Computed values

| compound | space group | system | method | remark | electron affinity χ [eV] |
|---|---|---|---|---|---|
| artroeite (H2PbAlO2F3) | - | (0 1 0) surface, 11.6 Å thick film | BEEF-vdW | - | 3.01 |
| BiBO3(1 0 0) | P21/c, No. 14 | 12.4 Å thick film | r2SCAN+D3(BJ) | - | 1.84 |
| VLaO3 | - | (100) film, ~8 Å thick | r2SCAN | not the ground state | 3.25 |
| LuTlPo2 | R-3m | (11-20) surface, 8.8 Å film | WC | - | 3.29 |
| TlGaSe2 | I4/mcm | (100) surface, 8.0 Å film | PBEsol | - | 4.92 |
| Zn2Cd3Te5(1 0 0) | I-4m2, No. 119 | 8.9 Å thick film | HISS | - | 3.39 |
| K2NaCrF6 | Fm-3m | (110) surface, 8.8 Å film | PBEsol | - | 2.72 |
| CrSrBaO4(0 1 0) | P21/m, No. 11 | 11.5 Å thick film | HISS | - | 1.62 |
| GaSF | Pnnm, No. 58 | sheet, 2 layers thick | r2SCAN | - | 4.71 |
| SnMn2F6(11-20) | P-31m, No. 162 | 5.5 Å thick film | HSE03 | - | 2.24 |
| cubic MgO2(1 1 0) | - | 3.4 Å thick film | r2SCAN+D3(BJ)-ATM | - | 2.56 |
| Sn4AuRb3(1 0 0) | Pmmn, No. 59 | 10.6 Å thick film | PBEsol | - | 2.94 |
| Ca2SiO4 | C2/c | (001) surface, 5.9 Å film | r2SCAN | - | 2.16 |
| TiZrSe4 | C2/m, No. 12 | sheet, 1-layer | r2SCAN | - | 5.44 |
| NiNaO2(1 0 0) | Pmmn, No. 59 | 4.2 Å thick film | HSE06 | - | 3.47 |
| CoPTe(0 1 0) | P21/c, No. 14 | 5.8 Å thick film | r2SCAN+rVV10 | - | 4.81 |